Calculated properties

[PBEsol] HfSi (Pnma), disorder due to antisite defects, long-range order parameter 0.75, where 1 is ordered and 0 random (remark: the lattice partly rebuilt itself on relaxing; a cell changed shape, which a film might not allow): typical nearest-neighbour Hf–Hf separation = 3.08 angstrom, typical nearest-neighbor distance from Hf to Si = 2.66 angstrom, typical nearest-neighbour Si–Si separation = 2.43 angstrom
[r2SCAN-D4//ωB97X-D3(BJ)] gas-phase dissociative electron attachment e⁻ + MeNHNH2 → CH3NNH2 + H⁻, parent molecule: methylhydrazine (remark: not checked against measurements): thermodynamic threshold energy at 0 K = 2.38 eV
[HSE06 ΔSCF on r2SCAN geometries] a-InGaO (In:Ga = 1:1), In atom (neighbours O at 2.03, 2.12, 2.13, 2.23 and 2.29 Å; nearest metal Ga at 3.09 Å; 2.73 Å from the defect) at interstitial H (charge +1; as a hydroxyl; nearest metals Ga at 2.4 Å, In at 2.7 Å, In at 2.8 Å, Ga at 3.1 Å and Ga at 3.3 Å) (remark: not checked against measurements; a learned potential made the glass; without the cell's charged background, about 0.2 eV higher per unit of positive charge): XPS chemical shift ΔEb of the In 3d level relative to its mean in the defect-free film = 0.28 eV
[transition-state theory on r2SCAN+rVV10] clean (110) surface of molybdenum, tetrakis(dimethylamido)molybdenum adsorbed on a full inhibitor layer of acetic acid (bound by AcOH → C2H3O* + O* + ½ H2; 3.9 per nm²), 1.54 nm² cell, gas at 10 Pa (remark: not checked against measurements; the adsorbed precursor is ionized, so this holds only at about one per cell; with estimated vibrations): log10(equilibrium coverage) of the molecularly adsorbed species at 250 °C, as a fraction of sites and with reactions neglected = -4.0
[RPBE ΔSCF on r2SCAN+rVV10 geometries] Ir(111)-(2×2) with 0.25 ML of O in fcc sites, C atom (bonded to F and 2 C, and to Ir of the surface; one of 2 alike) of intact adsorbed hexafluorobutadiene, coverage 0.98 per nm² (remark: not checked against measurements; at best metastable, as a reacted form is lower; a bond of the surface opens): core-level C 1s binding-energy shift (relative to C bonded to 2 C and F in gaseous C4F6, after adding the adsorbate-free surface's work function) = -2.19 eV
[HSE06 ΔSCF on r2SCAN+rVV10 geometries] bare AlN(10-10), C atom (in C4H13N2Si; bonded to 3 H and N; one of 4 alike) of reacted SiH(NMe2)3 (split into C4H13N2Si (on Al and N) and C2H6N (on Al)), coverage 1.08 per nm² (remark: not checked against measurements; other products may be lower): C 1s core-electron binding energy shift (ΔCEBE) from C attached to 3 H and one N in gaseous (Me2N)3SiH = -0.23 eV
[r2SCAN+rVV10] cluster of 6 Co atoms on the bare NiAl(110) surface, unreacted with the surface (remark: this method missed its lab check): energy of the heaped or upright form less the flat-lying form = 0.22 eV
[LDA] wurtzite GaN alloyed with Zn and Zr at 8.33% and 8.33% of the cation sites, respectively, (0001) film at -2% biaxial strain, one quasi-random Ga40Zn4Zr4N48 cell, single domain (remark: not checked against measurements): e33 = 0.90 C/m², e31 = -0.71 C/m², e15 = -0.43 C/m², thin-film piezoelectric stress constant e31,f (clamped) = -1.00 C/m²
[r2SCAN-D4//PBE0-D3(BJ)] the gas-phase reaction Si(OtBu)4 + NH3 → Si(NH2)(OtBu)3 + tBuOH (remark: not checked against measurements; the barrier from the reactants' complex may be much higher): single-step enthalpy of the transition state relative to separated reactants at 298 K = 155.1 kJ/mol
[BEEF-vdW on rescaled rev-vdW-DF2 geometries] Pt incorporated at one Si lattice site in the surface plane of NiSi(010) with mixed Ni–Si termination, axes b < a < c (remark: the same calculation in rev-vdW-DF2 missed its lab check on pure metals): E_sub (Pt replacing Si, solid Pt and Si as references) = 0.28 eV, E_seg (vs. equivalent site 5.0 Å deep, negative when this site is preferred) = -1.13 eV
[r2SCAN+rVV10] otherwise hydrogen-covered silicon (001)-(2×1) surface, reaction Si3H8(g) → SiH(SiH3)2* + H* (dissociative adsorption) at neighbouring atoms of two dimers in one row (bare Si and bare Si), 2.36 nm² cell (remark: this method missed its lab check on barriers; the saddle may be that of another motion): activation energy from the adsorbed state = 0.05 eV, transition-state energy relative to the separated reactants = -0.42 eV, reverse activation energy = 2.36 eV, overall reaction barrier, maximum energy rise from any state to a subsequent state = 0.05 eV
[r²SCAN] m-HfO2, Al_{Hf}–Si_{Hf}, charge -1, C1 symmetry, local vibrational mode: the 2nd highest of 3 (remark: its lab check passed, but had no case like this): Δω_harm (²⁸Si→³⁰Si at defect Si) = -8.3 1/cm
[rev-vdW-DF2 on r2SCAN+rVV10 geometries] single Ag adatom on free-standing pristine monolayer h-BN under 6% biaxial tensile strain (remark: not checked against measurements): through-sheet diffusion barrier from where the atom lands = 6.32 eV
[optB88-vdW//rev-vdW-DF2] Ti(N(CH3)2)Cp adsorbed on Al-terminated Al3Ti(110) (remark: the same calculation in rev-vdW-DF2 missed its lab check): E_form using solid Ti and CH4, NH3 and H2 gases as references = 4.62 eV
[r²SCAN] bixbyite In2O3, Ga_{In}–V_{O}, charge +2, on the In site with 6 O at 2.13 to 2.23 Å, atom: Ga with 5 O at 1.88 to 2.09 Å, part of the defect: QTAIM atomic charge of Ga in the ground state = 1.91 e
[RPBE//rev-vdW-DF2] elementary step CH3C(CH3)NH* → CH3C(CH3)N* + H* on Si-terminated MoSi2(10-11) (hexagonal phase) (remark: not checked against measurements): ΔE_rxn (species adsorbed separately) = -0.32 eV